Calculated properties

crystal	symmetry	method	remark	formation energy [eV/atom]
Te6TiZr2	C2/m	DFT-LDA	doubtful: it includes the strain energy of another functional's geometry	-0.80
WAs4	C2/c	SevenNet-0 (machine-learned potential)	doubtful: it relaxed to a cell whose proportions differ from the given one's by over 8%	0.00